DFT results

| formula | symmetry | functional | remark | ΔH$_{mix}$ relative to SrO (Fm$\bar{3}$m) and PbO (Fm$\bar{3}$m) [meV per atom] |
|---|---|---|---|---|
| SrPbO2 | P4/mmm | B1WC | doubtful: it includes the strain energy of another functional's geometry | -51.10 |
| cubic PbSr$_3$O$_4$ | Pm$\bar{3}$m, no. 221 | WC | doubtful: it includes the strain energy of another functional's geometry | -36.77 |
| cubic Pb$_3$SrO$_4$ | Pm$\bar{3}$m, no. 221 | HSE06 | doubtful: it includes the strain energy of another functional's geometry | -33.11 |